DFT results

r2SCAN+D3(BJ) gives a Sr atom occupying a Ba lattice site in Al4GaAg3Ba2 (C222, No. 21) (site fraction 1/6) (remark: doubtful: it includes the strain energy of another functional's geometry) a substitution energy of -0.18 eV.

mBEEF gives a Ge atom occupying an As lattice site in In6P4AsSb (P3m1, No. 156) (site fraction 1/4) (remark: doubtful: it includes the strain energy of another functional's geometry) a substitution energy of 1.06 eV.